DFT results

LDA run on YAg2Al2 (space group I4/mmm, no. 139) finished: heat of formation = -0.3 eV atom⁻¹
r2SCAN run on Cr2Co3Ir3 (space group Fmmm, no. 69) (remark: doubtful) finished: total magnetic moment per atom = 0.0 Bohr magnetons per atom